Simulation summary

HSE06 run on SiO2/GaN structure with polar interfaces, N atom (bonded to 4 Ga at 1.92 to 1.99 Å; 2.4 Å from the defect's centre; 6.0 Å into the GaN from the interface at the N face (000-1) of GaN) at interstitial H (charge -1; 4.6 Å into the GaN from the interface at the N face (000-1) of GaN) in a stack (remark: one small model of the interface) finished: IAO-derived net atomic charge q(N) in the ground state = -0.85 e
HSE06 run on Al0.25Ga0.75N grown pseudomorphically on GaN(0001), N atom (bonded to 1 H at 1.01 Å and 3 Ga at 1.95 Å; bonded to the added H; 3.7 Å into the Al0.25Ga0.75N from the interface at the Ga face (0001) of GaN) at interstitial H (charge +1; 2.7 Å into the Al0.25Ga0.75N from the interface at the Ga face (0001) of GaN) in a stack (remark: one small model of the interface; the alloy is an ordered stand-in) finished: IAO-derived net atomic charge q(N) in the ground state = -0.80 e